DFT results

BaFeSeO₆ [C2, no. 5], 90° spiral magnetic order
functional: LDA+U
maximum local spin moment: 3.271 μB